DFT results

formula & system & functional & remark & result \\
\hline
HfF₄ on Ru(0001) with every fcc hollow filled by H & coverage 0.99 per nm², intact & r²SCAN+rVV10 & - & shortest nonbonded distance from adsorbate Hf to surface H 2.77 Å; largest change in Hf-F bond length on adsorption 0.009 Å \\
Hf(MeCp)2Me(OMe) adsorbed on Si0.5Ge0.5(100)-(2×1), with one H on each dimer atom & coverage 0.41 per nm², intact & r²SCAN+rVV10 & one random arrangement of the alloy & shortest nonbonded distance from adsorbate Hf to surface H 3.47 Å; largest change in Hf-C bond length on adsorption 0.047 Å; largest change in C-C bond length on adsorption -0.013 Å \\
HfCl4 adsorbed on 4H-SiC(0001), with one H on each top Si atom & coverage 1.02 per nm², intact & r²SCAN+rVV10 & - & shortest nonbonded distance from adsorbate Hf to surface H 3.38 Å; largest change in Hf-Cl bond length on adsorption 0.003 Å \\
Hf(NMe2)4 adsorbed on θ-TaN(0001), with a full layer of NH in the places of the next N & coverage 1.12 per nm², intact & r²SCAN+rVV10 & an idealized termination & shortest nonbonded distance from adsorbate Hf to surface H 3.40 Å; largest change in Hf-N bond length on adsorption 0.011 Å \\